* Zn3AsP (P2_1/m, No. 11): r2SCAN calculated min. direct gap 0.16 eV